crystal & case & method & remark & result \\
\hline
HF2⁻-induced splitting of SiH2(OH)-Ge(SiH3)3 (SiGe model cluster) at its Si–Ge bond under aqueous conditions & with 3 extra explicit water molecules and 1 M etchant, via an associative route & ωB97M-V/SMD//B3LYP-D4 & this method missed its lab check; rough, as its top isn't a saddle; ωB97M-V's barriers for Ge and SiGe are far above those from measured etch rates & maximum Gibbs energy rise from the reactants or any minimum to a later transition state at 25 °C 35.4 kJ mol⁻¹; base-10 logarithm of the per-bond Eyring rate in s⁻¹ at 25 °C and an etchant concentration of 1 mol L⁻¹ 6.6; log_10 of the per-bond second-order Eyring rate constant (M⁻¹ s⁻¹) at 25 °C in the dilute limit 6.6 \\
aqueous-phase reaction of H3PO4, aided by H3O⁺, with the silicon nitride model compound Si(OH)F2-NHSiH3 to break the Si–N bond & associative reaction path, 1 M etchant as a preformed complex, 3 added explicit waters & PBE0-D3(BJ)/SMD//B3LYP-D4 & this method missed its lab check; ωB97M-V's Si-N barriers are far below those from measured etch rates & maximum Gibbs energy rise from the reactants or any minimum to a later transition state at 25 °C 54.5 kJ mol⁻¹; log10(k_Eyring/s⁻¹) per bond at 25 °C with 1 mol/L pre-associated etchant 3.3 \\
cleavage of the Si–O bond in the Ti silicate model cluster SiF3-OTi(OH)3 by aqueous HF in the presence of H3O⁺ & microsolvated by 3 additional H2O, c(preassociated etchant) = 1 mol/L, competing associative path, not the lowest path found & LC-ωPBE-D3(BJ)/SMD//B3LYP-D4 & this method missed its lab check; the metal has fewer neighbors than in many solids, so may react far more easily than its film; the metal may hold too few waters; forms with a further bridge, which can be much lower, were left out & maximum Gibbs energy rise from the reactants or any minimum to a later transition state at 25 °C 34.6 kJ mol⁻¹ \\
oxidation in aqueous solution of the Si-Si bond in Si(OH)-Si at a corner atom of a ten-silicon-atom cage capped with H, mimicking a (111) face, by H2O2 together with NH3 & 3 additional explicit solvent waters, etchant standard state 1 mol/L, etchant pieces together from the start, non-lowest alternative, multistep oxidation & LC-ωPBE-D3(BJ)/SMD//B3LYP-D4 & this method missed its lab check & maximum Gibbs energy rise from the reactants or any minimum to a later transition state at 25 °C 93.3 kJ mol⁻¹ \\